First-principles data

SCAN+rVV10 predicts that Hf2Ti2Ru (R-3m) (constrained to the Ti2Nb2Ru lattice) has a near-Fermi-level density of states (DOS, window half-width ≈ 0.2 eV) of 0.887 states/eV per atom. HSE06+D3(BJ) gives VN2S6 (R3) (+1.5% equibiaxial strain in (0001)) a near-Fermi-level density of states (DOS, window half-width ≈ 0.2 eV) of 0.296 states/eV per atom, a ΔE vs. the undeformed cell of 3.838 meV atom⁻¹ and a direction-averaged in-plane stress σip (positive for tension) of 2.521 GPa. LDA predicts that HfNbC2 (R-3m) has a near-Fermi-level density of states (DOS, window half-width ≈ 0.2 eV) of 0.310 states/eV per atom and a mean Fermi velocity ⟨vF⟩ of 6.448 10⁵ m/s. PBEsol gives HfV3 (Fm-3m) a near-Fermi-level density of states (DOS, window half-width ≈ 0.2 eV) of 1.762 states/eV per atom, a mean Fermi velocity ⟨vF⟩ of 3.466 10⁵ m/s, a direction-averaged ωp of 6.575 eV and an orientationally averaged ρλ figure of merit of 4.624 10⁻¹⁶ Ω m². WC predicts that LaPdPb (P63mc) has a near-Fermi-level density of states (DOS, window half-width ≈ 0.2 eV) of 0.592 states/eV per atom. r2SCAN predicts that Ni2CuAl2 (P3m1) has a near-Fermi-level density of states (DOS, window half-width ≈ 0.2 eV) of 0.542 states/eV per atom, a direction-averaged ωp of 6.198 eV, an in-plane Drude plasma frequency of 6.803 eV, an ωp ∥ c of 4.764 eV, an orientationally averaged ρλ figure of merit of 8.118 10⁻¹⁶ Ω m² and a ρλ perpendicular to the c-axis of 7.132 10⁻¹⁶ Ω m². r2SCAN predicts that NbTiRuC (P-6m2) has a near-Fermi-level density of states (DOS, window half-width ≈ 0.2 eV) of 0.564 states/eV per atom. optB88-vdW gives SrCaMn4Ge4 (Cmmm) a near-Fermi-level density of states (DOS, window half-width ≈ 0.2 eV) of 0.871 states/eV per atom, a near-EF spin polarization of -6.89 % and a largest local magnetic moment (spin contribution) of 3.051 μ_B.